Calculated properties

PET-OMat-S (machine-learned potential) predicts that Cd5Mg2Te7 (R3m) (-0.8% uniaxial strain along [0001]) has an energy relative to the unstrained cell of 0.299 meV/atom and a uniaxial stress, positive in tension of -0.349 GPa.
PET-MAD-S 1.6+D3(BJ) (machine-learned potential) predicts that monoclinic C₂₀H₁₂As₄S₄ (#15) has a lowest optical phonon at the zone centre (negative if imaginary) of 15.09 cm⁻¹.